First-principles data

Ba₂OSe [Pmn2₁], point defect N_O, in the growth that favours it most by r2SCAN+rVV10 with HSE06 band edges => formation energy E_f of the defect with charge 0 for a Fermi level at the top of the valence band 1.03 eV
Zr2Fe3Al [P63/mmc] by r2SCAN with spin–orbit coupling => orbital moment per Zr atom (M ∥ c) -0.016 Bohr magnetons, orbital moment per Fe atom (M ∥ c) 0.049 Bohr magnetons, orbital moment per Al atom (M ∥ c) 0.000 Bohr magnetons, m_L(Zr) with spins along the a direction -0.016 Bohr magnetons, m_L(Fe) with spins along the a direction 0.050 Bohr magnetons, m_L(Al) with spins along the a direction -0.005 Bohr magnetons
AlInCa₂Se₅ [Cmc2₁] by r2SCAN+rVV10 => √⟨u²⟩ per Cartesian component for Ca at 0 K 0.059 Å, √⟨u²⟩ per Cartesian component for In at 0 K 0.042 Å, √⟨u²⟩ per Cartesian component for Al at 0 K 0.052 Å, √⟨u²⟩ per Cartesian component for Se at 0 K 0.045 Å
SrLaGaO4 [I4mm], Sr on La's site, in the growth that favours it most by r2SCAN with HSE06 band edges => formation energy ΔE_f with the Fermi level at the center of the bandgap -0.55 eV